First-principles data

With transition-state theory on ωB97M-V//PBE0-D3(BJ), we obtain for the gas-phase reaction ZnEt2 → ZnHEt + C2H4 (remark: not checked against measurements) a log10 of the high-pressure rate constant in s⁻¹ (200 °C) of -8.6, a log10 of the high-pressure rate constant in s⁻¹ (300 °C) of -4.9 and a log10 of the high-pressure rate constant in s⁻¹ (400 °C) of -2.2. Calculations on the gas-phase reaction SeHI → Se + HI with transition-state theory on ωB97M(2)//PBE0-D3(BJ) (remark: not checked against measurements; the products need a change of spin) yield a log10 of the high-pressure rate constant in s⁻¹ (200 °C) of -11.2, a log10 of the high-pressure rate constant in s⁻¹ (300 °C) of -6.9 and a log10 of the high-pressure rate constant in s⁻¹ (400 °C) of -3.8. With transition-state theory on r2SCAN-D4//PBE0-D3(BJ), we obtain for the gas-phase reaction BH2F → BH + HF (remark: not checked against measurements; the saddle lies below the separated products; the program warned about an electronic state) a log10 of the high-pressure rate constant in s⁻¹ (200 °C) of -39.9, a log10 of the high-pressure rate constant in s⁻¹ (300 °C) of -30.0 and a log10 of the high-pressure rate constant in s⁻¹ (400 °C) of -23.1. Calculations on the gas-phase reaction BiH2(NCO) → BiH + HNCO with transition-state theory on ωB97M-V//PBE0-D3(BJ) (remark: not checked against measurements; the products need a change of spin) yield a log10 of the high-pressure rate constant in s⁻¹ (200 °C) of -4.3, a log10 of the high-pressure rate constant in s⁻¹ (300 °C) of -1.2 and a log10 of the high-pressure rate constant in s⁻¹ (400 °C) of 1.0. Calculations on the gas-phase reaction ZnCl(NEtMe) → ZnCl(NHMe) + C2H4 with transition-state theory on PBE0-D3(BJ) (remark: not checked against measurements) yield a log10 of the high-pressure rate constant in s⁻¹ (200 °C) of -15.9, a log10 of the high-pressure rate constant in s⁻¹ (300 °C) of -10.8 and a log10 of the high-pressure rate constant in s⁻¹ (400 °C) of -7.2. Calculations on the gas-phase reaction TiH(NMe2)3 → Ti(NMe2)2 + HNMe2 with transition-state theory on ωB97M(2)//PBE0-D3(BJ) (remark: not checked against measurements; the saddle lies below the separated products; the program warned about an electronic state; the products need a change of spin) yield a log10 of the high-pressure rate constant in s⁻¹ (200 °C) of -9.4, a log10 of the high-pressure rate constant in s⁻¹ (300 °C) of -5.4 and a log10 of the high-pressure rate constant in s⁻¹ (400 °C) of -2.5. Calculations on the gas-phase reaction InMe2(NHEt) → InHMe2 + HN=CHMe with transition-state theory on ωB97M(2)//PBE0-D3(BJ) (remark: not checked against measurements) yield a log10 of the high-pressure rate constant in s⁻¹ (200 °C) of -2.2, a log10 of the high-pressure rate constant in s⁻¹ (300 °C) of 0.5 and a log10 of the high-pressure rate constant in s⁻¹ (400 °C) of 2.4. Calculations on the gas-phase reaction InH2(NHMe) → InH + MeNH2 with transition-state theory on CCSD(T)//PBE0-D3(BJ) (remark: not checked against measurements) yield a log10 of the high-pressure rate constant in s⁻¹ (200 °C) of -8.1, a log10 of the high-pressure rate constant in s⁻¹ (300 °C) of -4.3 and a log10 of the high-pressure rate constant in s⁻¹ (400 °C) of -1.7.